At the r2SCAN level, In3Ga (Fm-3m) shows a mean Bader charge (In) of 0.04 e and a mean Bader charge (Ga) of -0.12 e.
According to r2SCAN, ZnBiP14 (Pnma) has a mean Bader charge (Zn) of 0.69 e, a mean Bader charge (Bi) of 0.79 e and a mean Bader charge (P) of -0.11 e.
According to r2SCAN, BaCu2Al2 (I4/mmm) has a mean Bader charge (Ba) of 1.23 e, a mean Bader charge (Cu) of -1.75 e and a mean Bader charge (Al) of 1.14 e.
According to r2SCAN, Sc5Mg2Pd2Ag (P4/mbm) has a mean Bader charge (Sc) of 1.36 e, a mean Bader charge (Mg) of 0.61 e, a mean Bader charge (Pd) of -2.89 e and a mean Bader charge (Ag) of -2.26 e.
According to r2SCAN+rVV10, C9H11ClN4 (P-1) has a mean Bader charge (C) of 0.54 e, a mean Bader charge (H) of 0.04 e, a mean Bader charge (N) of -1.27 e and a mean Bader charge (Cl) of -0.20 e.
According to r2SCAN, FeGeOS (Pca21) has a mean Bader charge (Fe) of 1.17 e, a mean Bader charge (Ge) of 1.19 e, a mean Bader charge (O) of -1.30 e and a mean Bader charge (S) of -1.06 e.
According to r2SCAN, Hf2TiSe4 (C2/m) has a mean Bader charge (Hf) of 1.80 e, a mean Bader charge (Ti) of 1.38 e and a mean Bader charge (Se) of -1.24 e.
According to r2SCAN, La6PaO12 (R-3) has a mean Bader charge (La) of 2.14 e, a mean Bader charge (Pa) of 2.91 e and a mean Bader charge (O) of -1.31 e.
At the r2SCAN level, Sc2NiCu3 (R-3m) shows a mean Bader charge (Sc) of 1.50 e, a mean Bader charge (Ni) of -0.87 e and a mean Bader charge (Cu) of -0.71 e.
At the r2SCAN level, TbVO4 (I41/amd) shows a mean Bader charge (Tb) of 2.28 e, a mean Bader charge (V) of 2.27 e and a mean Bader charge (O) of -1.14 e.
According to r2SCAN+U, In2USnBr8 (P-1) has a mean Bader charge (In) of 0.76 e, a mean Bader charge (U) of 2.23 e, a mean Bader charge (Sn) of 1.22 e and a mean Bader charge (Br) of -0.62 e.
According to r2SCAN, InS (R-3m) has a mean Bader charge (In) of 1.05 e and a mean Bader charge (S) of -1.05 e.
At the r2SCAN level, La2NiPd3Sn4 (P-4m2) shows a mean Bader charge (La) of 1.60 e, a mean Bader charge (Ni) of -0.47 e, a mean Bader charge (Pd) of -0.99 e and a mean Bader charge (Sn) of 0.06 e.
According to r2SCAN+rVV10, LuScS2Br2 (Pmm2) has a mean Bader charge (Lu) of 2.00 e, a mean Bader charge (Sc) of 1.91 e, a mean Bader charge (S) of -1.29 e and a mean Bader charge (Br) of -0.67 e.
At the r2SCAN+rVV10 level, RhBi4 (P4/nbm) shows a mean Bader charge (Rh) of -0.63 e and a mean Bader charge (Bi) of 0.16 e.
According to r2SCAN, Zr6CoP2 (P-62m) has a mean Bader charge (Zr) of 1.00 e, a mean Bader charge (Co) of -2.06 e and a mean Bader charge (P) of -1.97 e.
At the r2SCAN level, Ag8Te3Se (P1) shows a mean Bader charge (Ag) of 0.18 e, a mean Bader charge (Te) of -0.32 e and a mean Bader charge (Se) of -0.53 e.
According to r2SCAN, Y6PdGe2 (P-62m) has a mean Bader charge (Y) of 1.29 e, a mean Bader charge (Pd) of -2.98 e and a mean Bader charge (Ge) of -2.39 e.
According to r2SCAN, Sc2NiPt9 (P4/mmm) has a mean Bader charge (Sc) of 1.71 e, a mean Bader charge (Ni) of 0.60 e and a mean Bader charge (Pt) of -0.45 e.
According to r2SCAN+U, HgUBr6 (P-1) has a mean Bader charge (Hg) of 0.79 e, a mean Bader charge (U) of 2.25 e and a mean Bader charge (Br) of -0.51 e.
According to r2SCAN, Ca3Pt8Ga (R3m) has a mean Bader charge (Ca) of 1.43 e, a mean Bader charge (Pt) of -0.60 e and a mean Bader charge (Ga) of 0.49 e.
At the r2SCAN level, Zr5ZnSb2 (I4/mcm) shows a mean Bader charge (Zr) of 0.98 e, a mean Bader charge (Zn) of -1.40 e and a mean Bader charge (Sb) of -1.75 e.
At the r2SCAN level, Sc5Sn3S (P63/mcm) shows a mean Bader charge (Sc) of 1.48 e, a mean Bader charge (Sn) of -1.96 e and a mean Bader charge (S) of -1.53 e.
According to r2SCAN, SrGeV2O8 (C2/m) has a mean Bader charge (Sr) of 1.71 e, a mean Bader charge (Ge) of 2.62 e, a mean Bader charge (V) of 2.28 e and a mean Bader charge (O) of -1.11 e.
According to r2SCAN, Nd7VO4Se8 (Pbam) has a mean Bader charge (Nd) of 2.00 e, a mean Bader charge (V) of 1.63 e, a mean Bader charge (O) of -1.37 e and a mean Bader charge (Se) of -1.27 e.
At the r2SCAN+rVV10 level, Sc2BiTe (R3m) shows a mean Bader charge (Sc) of 1.51 e, a mean Bader charge (Bi) of -1.62 e and a mean Bader charge (Te) of -1.41 e.
According to r2SCAN, Pd3Cu2Au7 (Fmmm) has a mean Bader charge (Pd) of 0.03 e, a mean Bader charge (Cu) of 0.41 e and a mean Bader charge (Au) of -0.13 e.
At the r2SCAN level, K5O2Cl (I4/mcm) shows a mean Bader charge (K) of 0.78 e, a mean Bader charge (O) of -1.51 e and a mean Bader charge (Cl) of -0.88 e.
According to r2SCAN+rVV10, SrLaI5 (P21/m) has a mean Bader charge (Sr) of 1.55 e, a mean Bader charge (La) of 1.86 e and a mean Bader charge (I) of -0.68 e.
At the r2SCAN level, La5Ir4Sn10 (P4/mbm) shows a mean Bader charge (La) of 1.48 e, a mean Bader charge (Ir) of -1.46 e and a mean Bader charge (Sn) of -0.16 e.
According to r2SCAN, Mo2Rh3Ir3 (Pm) has a mean Bader charge (Mo) of 1.13 e, a mean Bader charge (Rh) of -0.24 e and a mean Bader charge (Ir) of -0.52 e.
At the r2SCAN level, La3Mg2Ag4 (C2/m) shows a mean Bader charge (La) of 1.27 e, a mean Bader charge (Mg) of 1.23 e and a mean Bader charge (Ag) of -1.57 e.